Computed values

Tl2VSCl5 in I4mm, no. 107, (001) plane strained biaxially by +2%; PET-OMat-S (machine-learned potential); energy relative to the unstrained cell 1.080 meV/atom; mean in-plane stress, positive in tension 0.303 GPa